Simulation summary

Crystal  Space group  Case  Theory  net spin magnetisation per cell [μB]  Maximum local spin moment [μB]
H6AlO4I  C2/c  selenium substituting for iodine, sublattice concentration 1/4  r²SCAN  1  0.540